Within r²SCAN, interstitial O in amorphous In-Zn oxide (In:Zn = 5:1) (mean over sites) (remark: a learned potential made the glass; not checked against measurements, and a related check on crystals missed) is found to have an ε(-2/0) − E_v of 0.54 eV. Within DD-PBE0, interstitial molecular H₂ in amorphous In-Ga-Zn-O with In:Ga:Zn of 1:1:2 (averaged over sites bordering voids) (remark: a learned potential made the glass; not checked against measurements) is found to have a lowest activation energy E_a for single-step conversion of H₂ to an M–H/OH pair at net charge 0 of 0.52 eV and a minimum energy barrier for one H₂ hop to another site at charge 0 of 0.90 eV. one Se atom on a free-standing trigonal prismatic (1H) WS₂ monolayer with one top-plane S atom removed (where it lands from below) was studied in HSE06-D3(BJ) on r2SCAN+rVV10 geometries, where its calculated band gap at Γ for a periodic sheet of 80 atoms equals 1.81 eV. Within r2SCAN on HSE06 geometries, Al on Si's site next to a vacancy of N in beta-Si3N4 (P63/m) (charge +1, spin 1/2, on the N site with 3 Si at a mean 1.73 Å, about Cs symmetry, nucleus: N with 3 Si at 1.69 to 1.76 Å, 1.69 Å from the atom with the most spin) (remark: this charge is never the stable one) is found to have a quadrupolar coupling constant C_Q for nitrogen-14 of -1.95 MHz and a spin density integrated over the atom's Voronoi cell of 0.063 electrons. A vacancy of Al in wurtzite AlN (P63mc) (net spin 1 μB at charge -2 and 0 μB at charge -3, in a metastable form at charge -2) was studied in r²SCAN (remark: this method missed its lab check), where its ε(-3/-2) − E_v equals 2.32 eV and its E_c − ε(-3/-2) equals 2.59 eV. Within PBE0-D3(BJ)//ωB97X-D3(BJ), the reaction HCS(g) → CS(g) + H(g) (remark: not checked against measurements) is found to have a D_0 of 2.38 eV. An ordered monolayer of the phosphonic acid C11H23O3P (R-PO(OH)2 → RPO3H* + H*, R = undec-10-enyl, H* on a surface anion) on clean monoclinic HfO₂(1̄11) (areal density 2.29 nm⁻², 1-molecule supercell) was studied in rev-vdW-DF2 (remark: this kind of calculation missed its lab check; protons moved, so the layer isn't quite the equation's product), where its monolayer thickness (top atom of the uncoated surface to top atom of the molecules, excluding H) equals 8.3 Å. Ni migration by the interstitial mechanism in TaC (Fm-3m) was studied in optB86b-vdW on r2SCAN geometries (remark: not checked against measurements), where its activation energy for migration in three dimensions equals 2.51 eV and its solution energy at the highest saddle point, relative to bulk Ni equals 7.15 eV. The etch step (*Ge)3GeF + HF(g) → (*Ge)2GeF2 + *GeH (HF breaking the Ge-Ge back bond) on F-terminated Ge(111) (one F per surface Ge atom) (1.25 nm² slab model) was studied in HSE06-D3(BJ)//r2SCAN+rVV10 with a ωB97M-V cluster correction (remark: not checked against measurements; a structure isn't fully relaxed), where its energy change on adsorption of the intact reactant (negative if bound) equals -0.30 eV and its reaction energy ΔE_r (product relative to isolated reactants) equals 0.59 eV. An O atom (bonded to 3 In and 1 Ga; 3.84 Å from the defect) at an O vacancy (charge 0; the missing O was bonded to 3 In; nearest metals In at 1.7 Å, In at 2.1 Å, In at 2.4 Å, Ga at 2.9 Å and Ga at 3.5 Å) in amorphous InGaZnO₄ quenched at 3 K/ps was studied in r²SCAN (remark: not checked against measurements; a learned potential made the glass; with the core hole its sign may differ), where its initial-state O 1s core-level binding energy shift relative to the O average in the defect-free film equals 0.34 eV and its defect-induced initial-state shift in the O 1s binding energy of the same atom equals -0.18 eV. An O atom (bonded to 2 In, 1 Ga and 1 Zn at 1.88 to 2.19 Å) in amorphous oxide with a metal composition of In:Ga:Zn = 3:1:2 (defect-free quenched configuration #7) was studied in HSE06 on r2SCAN geometries (remark: such values missed their lab check; a learned potential made the glass), where its C_Q (e²qQ/h) of ¹⁷O equals 2.53 MHz. Silicon in an interstitial position (Siᵢ) in B3 AlAs was studied in r²SCAN, where its shortest Si–Al separation, defect charge +2 equals 2.60 Å, its shortest Si–Al separation, defect charge +1 equals 2.49 Å, its shortest Si–Al separation, defect charge 0 equals 2.30 Å and its shortest Si–Al separation, defect charge -1 equals 2.29 Å. Within RPBE//r2SCAN+rVV10, the reaction 1/2 F2(g) → F(surface) on F-covered W(110) at a coverage of 21.2 F atoms/nm², starting from the clean surface (A = 0.85 nm² per surface cell) (remark: r2SCAN+rVV10 missed its lab check; a rebuilt layer, which a real surface needn't reach) is found to have an average ΔE of reaction over the coverage range from zero to the present coverage of -3.28 eV and a mean differential reaction energy over the coverage step from 14.2 per nm² to this coverage of -3.00 eV. The etch step (*O)3Si(OH) + HF(g) + HF(g) → (*O)2SiF(OH) + *OH + HF(g) (HF breaking the Si-O back bond, with a second HF as the proton's relay) on amorphous SiO2 with 1.4 free OH per nm² (at the Si that starts bonded to O at 1.62, O at 1.63, O at 1.65 and O at 1.66 Å, whose 1.66 Å bond breaks, 1.45 nm² cell) was studied in r2SCAN+rVV10 (remark: one patch of a glass that a learned potential made; one site of one small amorphous model; the surface is metastable, as it has a lower form), where its transition-state imaginary frequency ν‡ (lower limit) equals 459 cm^-1. The band of the antisymmetric Si-H stretch of SiH3 bonded to Si (2 modes per cell) at the reacting site after the step Si2H6(g) → Si2H5* + H* (at the two atoms of one dimer (bare Si and bare Ge)) on H/Si(001)-(2×1) (fully covered apart from the reacting sites) (A_cell = 2.4 nm²) was studied in rev-vdW-DF2 (remark: the product may have lower forms), where its average interatomic distance in the bonds that stretch equals 1.496 Å. Within CCSD(T)//ωB97X-D3(BJ), the gas-phase dissociative ionization e⁻ + AlH(vinyl) → AlH + C2H3⁺ + 2 e⁻ (remark: not checked against measurements) is found to have a minimum energy thermochemically required for the reaction at 0 K of 10.92 eV.